Calculated properties

m-zirconium(IV) oxide, chromium dopant on a zirconium site, charge -1, spin 3/2, about C1 symmetry, nucleus: Cr with 6 O at 1.93 to 2.23 Å, part of the defect and with the most spin
functional: PBEsol on HSE06 geometries
remark: not checked against measurements
⁵³Cr quadrupole coupling constant: 6.15 MHz

diamond cubic Si in Fd-3m, Ga on Si's site next to interstitial Cr, charge 0, spin 5/2, about C3v symmetry, nucleus: Cr with 9 Si at 2.50 to 2.76 Å and 1 Ga at 2.51 Å, part of the defect and with the most spin
functional: r2SCAN on HSE06 geometries
remark: not checked against measurements
⁵³Cr quadrupole coupling constant: 2.63 MHz